Simulation summary

transition-state theory on rev-vdW-DF2//r2SCAN+rVV10 predicts that the reaction [CH3O3S]* + HfCp(NMe2)3 → NMe2* + [CH3O3S]Hf(C5H5)(NMe2)2* (HfCp(NMe2)3 = (cyclopentadienyl)tris(dimethylamido)hafnium) at a full inhibitor layer of methanesulfonic acid (bound by MeSO3H → CH3SO3* + ½ H2; 5.7 per nm²) on bare Ru(0001) (1.57 nm² cell, gas at 10 Pa) (remark: not checked against measurements; from a constrained structure, not a true saddle; its electronic state is in doubt; the final products' energy is unknown; with estimated vibrations) has a lg(r_net / s⁻¹) per site, competing pathways excluded, T = 150 °C of -78.1, a lg(r_net / s⁻¹) per site, competing pathways excluded, T = 250 °C of -64.5 and a lg(r_net / s⁻¹) per site, competing pathways excluded, T = 350 °C of -55.3.